Simulation summary

## Ag2ClBr (space group P4/nmm, no. 129)
GFN1-xTB (tight binding) results
lowest zone-center optical phonon frequency (negative if imaginary): 11.39 cm⁻¹

## Cu2GaScO4 (space group P-3m1, no. 164)
DFT (PBEsol) results
lowest zone-center optical phonon frequency (negative if imaginary): 42.97 cm⁻¹

## NaMgAs (space group P4/nmm), -1% uniaxial strain along [100]
r2SCAN meta-GGA results
lowest zone-center optical phonon frequency (negative if imaginary): 82.93 cm⁻¹
direction-averaged optical dielectric constant: 6.654
n_∞ (orientational average): 2.579

## MgCdSn2O6 (space group R3, no. 146)
SevenNet-0+D3(BJ) (machine-learned potential) results
lowest zone-center optical phonon frequency (negative if imaginary): 114.9 cm⁻¹

## CdHgPBr (space group Pmm2)
DFT (PBEsol) results
lowest zone-center optical phonon frequency (negative if imaginary): 50.26 cm⁻¹

## CoRhAl2 (space group Imm2, no. 44)
MACE-MPA-0 (machine-learned potential) results
lowest zone-center optical phonon frequency (negative if imaginary): 134.3 cm⁻¹

## WC-type niobium nitride
r2SCAN meta-GGA results
lowest zone-center optical phonon frequency (negative if imaginary): 520.6 cm⁻¹

## NbWSe2Te2 (space group P3m1, no. 156)
optB88-vdW results
lowest zone-center optical phonon frequency (negative if imaginary): 15.83 cm⁻¹

## Ga2AlNP2 (space group Imm2, no. 44), at 10 gigapascals
SevenNet-0 (machine-learned potential) results
lowest zone-center optical phonon frequency (negative if imaginary): 89.69 cm⁻¹

## RbInZr2O6 (space group I-42m, no. 121), at 6 gigapascals
MACE-MPA-0+D3(BJ) (machine-learned potential) results
lowest zone-center optical phonon frequency (negative if imaginary): -143.5 cm⁻¹

## CdMnZnSe3 (space group Imm2, no. 44)
PET-OMat-S (machine-learned potential) results
remark: not the ground state
lowest zone-center optical phonon frequency (negative if imaginary): 45.46 cm⁻¹

## FePI (space group Pmn21, no. 31), lattice parameters set to FeAsI values
SevenNet-0 (machine-learned potential) results
lowest zone-center optical phonon frequency (negative if imaginary): 83.24 cm⁻¹